DFT results

Formula; Case; Method; Remark; Zn 1s binding energy shift without final-state effects, relative to the Zn average in the defect-free film [eV]; Zn 1s binding energy shift in the initial-state approximation, relative to the same atom without the defect [eV]
amorphous indium gallium zinc oxide with an atomic ratio of In:Ga:Zn = 1:1:2; "Zn atom (bonded to 4 O; 3.28 Å from the defect) at an O vacancy holding one H (charge -1; as H on metal; the missing O was bonded to 1 In and 2 Zn; nearest metals Zn at 1.9 Å, Zn at 2.3 Å, Zn at 2.9 Å, In at 2.9 Å and Zn at 3.3 Å)"; r²SCAN; "not checked against measurements; a learned potential made the glass; it may ionize in a larger cell; metals trap two of the electrons, and in HSE06 such forms are almost never as stable as charge +1; includes a lasting rearrangement of the glass; without the cell's charged background, about 0.2 eV higher per unit of positive charge; with the core hole its sign may differ"; 0.20; 0.24